{"formula": "CrF4Pb", "sg": "C2/m", "xc": "SevenNet-0 (machine-learned potential)", "lowest q = 0 optical phonon frequency ν_opt (minus sign if imaginary) [1/cm]": 69.34}
{"formula": "Ba2Cu3", "sg": "R-3m", "xc": "MACE-MPA-0 (machine-learned potential)", "lowest q = 0 optical phonon frequency ν_opt (minus sign if imaginary) [1/cm]": 56.43}